Computed values

GaBP₂ (R3m, rhombohedral) was studied in GGA-PBEsol, where its shear modulus (Hill average) equals 80.57 GPa, its Young's modulus (Hill average) equals 194.9 GPa, its elastic constant C11 equals 212.6 GPa, its elastic constant C12 equals 51.90 GPa and its elastic constant C13 equals 50.54 GPa.
Within HSE, Ga₂Zn₂ScY (P3̄m1, trigonal) (remark: doubtful: it includes the strain energy of another functional's geometry) is found to have a formation energy of -0.62 eV/atom.
Within SevenNet-l3i5+D3(BJ) (machine-learned potential), BiLiOSe (P4/nmm, tetragonal) (-0.75% isotropic strain within the (001) plane) is found to have an energy relative to the unstrained cell of 0.891 meV/atom and a mean in-plane stress, positive in tension of -1.100 GPa.
CuCdLa₂Si₂ (P6̄m2, hexagonal) was studied in HSE, where its bulk modulus equals 73 GPa.